First-principles data

| formula | space group | system | theory | result |
|---|---|---|---|---|
| NiSi | Pnma | phosphorus atoms randomly occupying silicon lattice sites, Si-site fraction 12%, overall site fraction 6.2/100 | DFT-PBEsol | root mean square deviation (RMSD) of atomic positions from the lattice sites 0.04 Å; largest principal strain against the perfect crystal at equal volume (in any cell, uncertain by up to 2 points) 1.5 % |
| ScAl3 | Pm-3m | chemical (antisite) disorder, long-range order parameter S = 0.49, with 1 fully ordered and 0 fully disordered | DFT-PBEsol | root mean square deviation (RMSD) of atomic positions from the lattice sites 0.12 Å; largest principal strain against the perfect crystal at equal volume (in any cell, uncertain by up to 2 points) 0.8 % |
| AlRh | Pm-3m | random distribution of interstitial hydrogen, 6.1 defects per 100 lattice sites | DFT-PBEsol | root mean square deviation (RMSD) of atomic positions from the lattice sites 0.07 Å; largest principal strain against the perfect crystal at equal volume (in any cell, uncertain by up to 2 points) 2.1 %; average number of rhodium atoms coordinating an interstitial 2; average number of aluminum atoms coordinating an interstitial 0.7 |